[r²SCAN shifted to the HSE06 gap] Ba2Ti3Nb4O18 (barium titanium niobium oxide) (#14): optical absorption edge at 1 μm⁻¹ (direct transitions only) = 4.59 eV, computed absorption edge offset above E_g = 0.24 eV, optical absorption edge at 10 μm⁻¹ (direct transitions only) = 4.92 eV, absorption coefficient at 589 nm from direct transitions = 0.00 per μm, ideal solar cell efficiency for a 0.5 μm thick absorber with direct absorption only = 0.0 %
[r²SCAN shifted to the HSE06 gap] Bi4(Te2O10)(IO3)2Cl2 (Cc): optical absorption edge at 1 μm⁻¹ (direct transitions only) = 4.41 eV, computed absorption edge offset above E_g = 0.07 eV, optical absorption edge at 10 μm⁻¹ (direct transitions only) = 4.53 eV, absorption coefficient at 589 nm from direct transitions = 0.00 per μm, ideal solar cell efficiency for a 0.5 μm thick absorber with direct absorption only = 0.0 %
[r²SCAN shifted to the HSE06 gap+SOC] K2LiIrH6 (potassium lithium iridium hydride) (#164): optical absorption edge at 1 μm⁻¹ (direct transitions only) = 4.77 eV, computed absorption edge offset above E_g = 0.43 eV, optical absorption edge at 10 μm⁻¹ (direct transitions only) = 5.90 eV, absorption coefficient at 589 nm from direct transitions = 0.00 per μm, ideal solar cell efficiency for a 0.5 μm thick absorber with direct absorption only = 0.0 %
[r²SCAN shifted to the HSE06 gap] K2CuFe(CN)6 (#12): optical absorption edge at 1 μm⁻¹ (direct transitions only) = 3.25 eV, computed absorption edge offset above E_g = 0.07 eV, optical absorption edge at 10 μm⁻¹ (direct transitions only) = 3.32 eV, absorption coefficient at 589 nm from direct transitions = 0.00 per μm, ideal solar cell efficiency for a 0.5 μm thick absorber with direct absorption only = 2.1 %
[r²SCAN+rVV10 shifted to the HSE06 gap] C3H7NO2 (#19): optical absorption edge at 1 μm⁻¹ (direct transitions only) = 7.12 eV, computed absorption edge offset above E_g = 0.09 eV, optical absorption edge at 10 μm⁻¹ (direct transitions only) = 7.34 eV, absorption coefficient at 589 nm from direct transitions = 0.00 per μm, ideal solar cell efficiency for a 0.5 μm thick absorber with direct absorption only = 0.0 %
[r²SCAN+rVV10 shifted to the HSE06 gap] GaSbO3 (R-3): optical absorption edge at 1 μm⁻¹ (direct transitions only) = 4.45 eV, computed absorption edge offset above E_g = 0.44 eV, optical absorption edge at 10 μm⁻¹ (direct transitions only) = 4.57 eV, absorption coefficient at 589 nm from direct transitions = 0.00 per μm, ideal solar cell efficiency for a 0.5 μm thick absorber with direct absorption only = 0.0 %
[r²SCAN shifted to the HSE06 gap+SOC] Fr2ScF5 (francium scandium fluoride) (#123): optical absorption edge at 1 μm⁻¹ (direct transitions only) = 7.75 eV, computed absorption edge offset above E_g = 0.07 eV, optical absorption edge at 10 μm⁻¹ (direct transitions only) = 8.60 eV, absorption coefficient at 589 nm from direct transitions = 0.00 per μm, ideal solar cell efficiency for a 0.5 μm thick absorber with direct absorption only = 0.0 %
[r²SCAN+U shifted to the HSE06 gap] Cs2Mn(CO3)2 (#166): optical absorption edge at 1 μm⁻¹ (direct transitions only) = 5.83 eV, computed absorption edge offset above E_g = 0.25 eV, optical absorption edge at 10 μm⁻¹ (direct transitions only) = 6.59 eV, absorption coefficient at 589 nm from direct transitions = 0.00 per μm, ideal solar cell efficiency for a 0.5 μm thick absorber with direct absorption only = 0.0 %
[r²SCAN+rVV10 shifted to the HSE06 gap] Ca4HgCl8 (calcium mercury chloride) (#12): optical absorption edge at 1 μm⁻¹ (direct transitions only) = 4.51 eV, computed absorption edge offset above E_g = 0.01 eV, optical absorption edge at 10 μm⁻¹ (direct transitions only) = 4.56 eV, absorption coefficient at 589 nm from direct transitions = 0.00 per μm, ideal solar cell efficiency for a 0.5 μm thick absorber with direct absorption only = 0.0 %
[r²SCAN+rVV10 shifted to the HSE06 gap] Sr3Se2S (#164): optical absorption edge at 1 μm⁻¹ (direct transitions only) = 3.71 eV, computed absorption edge offset above E_g = 0.60 eV, optical absorption edge at 10 μm⁻¹ (direct transitions only) = 3.88 eV, absorption coefficient at 589 nm from direct transitions = 0.00 per μm, ideal solar cell efficiency for a 0.5 μm thick absorber with direct absorption only = 0.4 %
[r²SCAN shifted to the HSE06 gap] zabuyelite (Li2CO3): optical absorption edge at 1 μm⁻¹ (direct transitions only) = 7.65 eV, computed absorption edge offset above E_g = 0.44 eV, optical absorption edge at 10 μm⁻¹ (direct transitions only) = 8.44 eV, absorption coefficient at 589 nm from direct transitions = 0.00 per μm, ideal solar cell efficiency for a 0.5 μm thick absorber with direct absorption only = 0.0 %
[r²SCAN+U+rVV10 shifted to the HSE06 gap] Rb2MnI4 (rubidium manganese iodide) (#11): optical absorption edge at 1 μm⁻¹ (direct transitions only) = 4.46 eV, computed absorption edge offset above E_g = 0.07 eV, optical absorption edge at 10 μm⁻¹ (direct transitions only) = 4.94 eV, absorption coefficient at 589 nm from direct transitions = 0.00 per μm, ideal solar cell efficiency for a 0.5 μm thick absorber with direct absorption only = 0.0 %